Calculated properties

Q: What does r²SCAN+rVV10 give for SrGeO3 (10-1) on YOF (0001)?
A: The work of separation is 0.61 J/m², the shortest distance across is 2.26 Å and the interface dipole is 0.04 eV.

Q: What does r²SCAN+rVV10 with HSE06 band edges give for 1L ZrS2 on a ZrN (100) electrode (remark: this method failed a lab check: a barrier's change between two contacts, against spectra)?
A: The electron barrier is 0.301 eV and the hole barrier is 1.685 eV.

Task: estimate the r²SCAN+rVV10 result for Rh(111) on SrO(001) (rock salt structure).
Answer: spacing 2.50 Å

Q: What does r²SCAN+rVV10 give for NbAs (101) on HfSe2 (0001)?
A: The shortest distance across is 2.82 Å and the interface dipole is -0.53 eV.

Task: estimate the r²SCAN+rVV10 with HSE06 band edges result for FeP2 (101) on a cubic CdS (100) substrate.
Answer: valence offset (film less substrate) 0.61 eV and conduction offset (film less substrate) 0.11 eV

Task: estimate the r²SCAN+rVV10 result for P42/mnm MoO2(100) on R3m InGaZnO4(11-20) (remark: this method failed a lab check: work of separation).
Answer: work of separation 0.99 J/m²

Task: estimate the r²SCAN+rVV10 result for Ru (0001) on HgCdTe2 (100) [zincblende (110)] (remark: this method failed a lab check: work of separation).
Answer: work of separation 1.86 J/m²

Q: What does r²SCAN with hybrid band edges give for the GaN/amorphous Ge0.7Hf0.3O2 interface (remark: a learned potential made the glass)?
A: The hole barrier is 1.935 eV.